amorphous Al2O3 with 7.2 F per nm², I atom (bonded to Si) of intact adsorbed SiH2I2, coverage 0.90 per nm² by r²SCAN+rVV10 (remark: one small patch, and a learned potential made the glass; the surface is metastable, as it has a lower form) => interatomic distance between bonded I and Si atoms 2.42 angstrom, height relative to the topmost heavy atom of the surface before adsorption 1.0 angstrom